Computed values

* gallium(III) nitride, Cd substitutional on Ga complexed with a Cd substitutional on Ga, charge -1, spin 1/2, about Cs symmetry, nucleus: Cd with 4 N at 2.15 to 2.19 Å, part of the defect, 2.19 Å from the atom with the most spin, the higher in isotropic coupling's size of 2 such: r2SCAN on HSE06 geometries net spin on the atom (in its Voronoi cell) 0.032 electrons
* adsorbate-free Ir(111) surface, ordered monolayer of the sulfonic acid C12H26O3S (R-SO3H → RSO3* + ½ H2, R = dodecyl), 3.93 molecules/nm², 1 per cell: rev-vdW-DF2 (remark: this kind of calculation missed its lab check) monolayer thickness (from the uncoated surface's top atom to the molecules', not counting H) 13.9 Å